First-principles data

## GaAl2N3 (Cm), ordered, space group Cm, 50% unlike pairs
PBE results
remark: doubtful: it includes the strain energy of another functional's geometry
energy relative to the Cm order with 44% unlike pairs: -1.748 meV/atom

## In3As2Sb (Cm)
PBEsol results
energy relative to the Cm order with 44% unlike pairs: 1.190 meV/atom

## MgZn2O3 (Cm), ordered, space group Cm, 50% unlike pairs
rVV10 results
remark: doubtful: it includes the strain energy of another functional's geometry
energy relative to the Cm order with 44% unlike pairs: -0.481 meV/atom

## GaAlP2 (Cm), ordered, space group Cm, 50% unlike pairs
r²SCAN results
energy relative to the Cm order with 44% unlike pairs: 0.313 meV/atom